DFT results

crystal	space group	theory	remark	E_mix (ref. Sc2Ru3Ir and Sc2Co3Ir, both R-3m) [meV atom⁻¹]
Sc2Co2RuIr	C2/m	hybrid DFT (HSE06)	doubtful: the reference from which the result counts may be unsound	-380.3